Simulation summary

At the r2SCAN ΔSCF on r2SCAN+rVV10 geometries level, a surface Ru atom (bonded to 6 Al and 4 Ru, and to F and Ta of the adsorbate; 0.1 Å above the adsorbate-free surface's top heavy atom; one of 2 alike) beside intact adsorbed TaF5 on bare RuAl(110) (coverage 1.00 per nm²) (remark: its lab check passed, but had no case like this; its calibration, in a metal, may not carry over) shows a Ru 3d5/2 BE (vs. EF, one-point calibration to experiment) of 278.85 eV.

At the RPBE ΔSCF on r2SCAN+rVV10 geometries level, a surface Ru atom (bonded to 9 Ru, and to C and Ni of the adsorbate; 0.1 Å above the adsorbate-free surface's top heavy atom; one of 2 alike) beside the adsorbed product of the step Ni(CO)4 → Ni(CO)3* + CO* on clean Ru(0001) (coverage 0.99 × 10¹⁴ cm⁻²) (remark: its lab check passed, but had no case like this; the product may have lower forms) shows a Ru 3d5/2 BE (vs. EF, one-point calibration to experiment) of 279.91 eV and a Ru 3d5/2 core-level shift with respect to the substrate line of -0.08 eV.

According to PBEsol ΔSCF on r2SCAN+rVV10 geometries, a Ru atom (in C8H10O2Ru; bonded to 6 C, and to 3 Al of the surface) of the adsorbed product of the step Ru(dmbd)(CO)3 → Ru(dmbd)(CO)2* + CO* (dmbd = 2,3-dimethylbutadiene) on clean Al(111) (coverage 0.91 × 10¹⁴ cm⁻²) (remark: its lab check passed, but had no case like this; its calibration, in a metal, may not carry over; the product may have lower forms; less sure for a transition metal in a compound) has a Ru 3d5/2 BE (vs. EF, one-point calibration to experiment) of 280.94 eV.